{"formula": "Rb6Cu2Pd7S12", "sg": "P2/m", "xc": "HSE06", "computed energy band gap [eV]": 1.61}